Computed values

RbK4As2 [R-3m] / HSE / calculated VBM–CBM gap: 0.41 eV
H4 Na2 Pt1 [P4/mmm, tetragonal] / r2SCANh / calculated VBM–CBM gap: 0.72 eV